Computed values

| Crystal | Space group | System | Theory | Remark | Result |
|---|---|---|---|---|---|
| OH-terminated α-cristobalite SiO2(101) with 4.9 OH nm⁻² as single silanols | - | reaction O-InEt2* + H2O → O-InEt(OH)* + C2H6 (co-reactant's ligand exchange; following O-H* + InEt3 → O-InEt2* + C2H6; the grafted In is bonded to one O and one OH of the surface), 1.63 nm² cell | r2SCAN+rVV10 | - | highest occupied level of the slab (before the step, relative to vacuum) -5.93 eV; lowest unoccupied level of the slab (before the step, relative to vacuum) -1.36 eV; change in the cell's outward dipole (at the transition state, from the surface before the step) 0.25 e Å |
| Si2N2O (disilicon dinitride oxide) | Cmc21 | substitutional Cu on the Si site, net spin 2 μB at charge -1 and 1 μB at charge -2 | HISS + one-dimensional multiphonon theory with HSE06 coupling | other routes probably dominate; depends on where the coupling is taken; such values missed their lab check badly, and real capture can be far faster | direct multiphonon capture cross-section at 300 K (hole capture at charge -2) 2.6e-21 cm² |
| fluorinated monoclinic HfO2(-111), with 18.3 F per nm² | - | O atom (bonded to C and Si, and to Hf of the surface) of intact adsorbed SiMe3(OMe), coverage 0.76 per nm² | r2SCAN ΔSCF on r2SCAN+rVV10 geometries | its lab check passed, but had no case like this; the surface is metastable, as it has a lower form; a bond of the surface opens | core-level O 1s binding energy (from the vacuum level of the adsorbate-free surface, calibrated to one measured line) 540.15 eV; core-level O 1s binding-energy shift (relative to the substrate's own line) 2.31 eV; initial-state part of the O 1s shift (relative to the substrate's own line) 1.39 eV; final-state (screening) part of the O 1s shift (relative to the substrate's own line) 0.92 eV |
| TS2 for cleavage of the Si–N bond of Si(NH2)3–NH2 (silicon nitride cluster model) by aqueous HF | - | 6 further explicit waters, etchant at 1 mol/L, associative path; at this point: Si-N breaks | ωB97M-V/SMD//B3LYP-D4 | - | Si-N Wiberg bond order (bond to the leaving group) 0.17; intrinsic atomic orbital charge on the central Si 1.81 e; intrinsic atomic orbital charge on the leaving N -0.82 e |
| Pt2Si (diplatinum silicide) | I4/mmm | free-standing (101) slab, 2.96 nm thick,, 27 atomic layers, both faces Pt-terminated and cut 0.82 Å above the next Si layer, 300 K, current along [010], by projection on atomic spheres | r2SCAN | - | share of the ballistic conductance (layer 13 from the top, Pt) 4.7 %; share of the ballistic conductance (layer 14 from the top, Si) 1.0 % |
| TaH2F3 + H2 → TaH3F2 + HF TS (protolysis, gas phase) | - | singlet path | ωB97X-D3(BJ) | - | magnitude of the imaginary frequency 427 cm-1; Ta-H distance (additional bond between the two reactants) 2.10 Å; Ta-H Mayer bond order (additional bond between the two reactants) 0.17; total Hirshfeld charge on the first reactant's atoms -0.05 e |
| La2O3(0001) (hexagonal, hydroxylated, 10.0 OH/nm²) | - | band of the O-H stretch of OH bonded to three La (2 modes per cell) at the reacting site before the step O-H* + SiMe3(NMe2) → O-SiMe3* + HNMe2, 1.2 nm² cell | PBEsol | one of several forms of this termination | mean length of the stretching bonds 0.971 Å |
| TiC | Fm-3m | La migration by the vacancy mechanism, on Ti's site, paired with a vacancy of Ti, rich limits set by the pure elements or spontaneous vacancies, ignoring other compounds | RPBE on r2SCAN geometries | the same calculation in r2SCAN missed its lab check; a lower path may be missing; diffusion in real samples may be far faster | activation energy of diffusion with equilibrium vacancies (Ti-rich) 5.87 eV; activation energy of diffusion with equilibrium vacancies (C-rich) 5.37 eV |